Simulation summary

With r2SCAN+rVV10, we obtain for the reaction Ru(EtCp)2 → Ru(EtCp)* + EtCp* (Ru(EtCp)2 = bis(ethylcyclopentadienyl)ruthenium) at a full inhibitor layer of pyridine (bound by pyridine → C5H4N* + ½ H2; 4.7 per nm²), less one molecule per cell, on pristine W(110) (surface cell area 1.48 nm²) (remark: not checked against measurements; a product has no bond to the surface, and might desorb; the inhibitors move aside, over an unknown barrier) a reaction energy (from the separated reactants to the adsorbed products) of -0.70 eV. Calculations on the loss of one H atom from adsorbed Ir(C$_2$H$_5$)(CO)$_3$ to the Ir(111) surface, leaving Ir(C$_2$H$_4$)(CO)$_3$* and H* with RPBE//rev-vdW-DF2 (remark: this method puts whole depositions too far uphill; a ligand is bound by another atom than usual) yield a reaction energy (each species adsorbed separately) of -0.23 eV. With HSE06-D3(BJ)//r2SCAN+rVV10 with a CCSD(T) cluster correction, we obtain for the reaction O-SiI3* + H → O-SiI2* + HI (ligand's removal by a hydrogen atom; following O-H* + SiI4 → O-SiI3* + HI; the grafted Si is bonded to one O of the surface) on hydroxylated α-cristobalite SiO$_2$(101) (single silanols, 4.9 OH/nm²) (cell area 1.63 nm²) (remark: not checked against measurements) a reaction energy (from the separated reactants to the separated products) of -0.03 eV, a reaction energy (from the separated reactants to the adsorbed products, before desorption) of -0.44 eV and a desorption energy of the gaseous product of 0.40 eV. With RPBE//rev-vdW-DF2, we obtain for the elementary step *MoO$_2$Br$_2$ + *SiH$_3$ → *MoO$_2$Br + *SiH$_3$Br on the Mo(110) surface (remark: this method puts whole depositions too far uphill) a reaction energy (each species adsorbed separately) of 0.64 eV. Calculations on the reaction Ru(OH)* + H* → Ru* + H2O* on Ru(0001) with rev-vdW-DF2 (remark: this method puts whole depositions too far uphill) yield a reaction energy (each species adsorbed separately) of 0.85 eV. Calculations on the reaction N-H* + Mo(NtBu)2(NMe2)2 → N-Mo(NtBu)2(NMe2)* + HNMe2 (Mo(NtBu)2(NMe2)2 = bis(tert-butylimido)bis(dimethylamido)molybdenum) on amorphous Si$_3$N$_4$ film surface with NH$_2$ and NH site densities of 4.3 and 4.3 nm⁻², respectively (surface cell area 2.33 nm²) with ωB97M-V//r2SCAN+rVV10 (remark: not checked against measurements; its edge-sharing tetrahedra may be unusually reactive; one patch of a glass that a learned potential made; the slab has a lower form) yield a reaction energy (from the separated reactants to the separated products) of -0.89 eV. With r2SCAN+rVV10//rev-vdW-DF2, we obtain for the decomposition of adsorbed SiF$_3$ to adsorbed SiF$_2$ and adsorbed F on the silicon-terminated (10$\bar{1}$1) face of hexagonal MoSi$_2$ (remark: not checked against measurements) a reaction energy (each species adsorbed separately) of -0.03 eV. With rev-vdW-DF2, we obtain for CH$_2$CCHC(a) → CHCCHC(a) + H(a) on IrAl(110)-Al/Ir (remark: not checked against measurements) a reaction energy (each species adsorbed separately) of -0.22 eV. With rev-vdW-DF2, we obtain for the reaction cyclo[CCH2CH2CH(O)CHCH2CH2CH]* → cyclo[CCH(O)CH2CH2CCHCH2CH2]* + H* on Rh(211) (remark: not checked against measurements) a reaction energy (each species adsorbed separately) of -0.33 eV.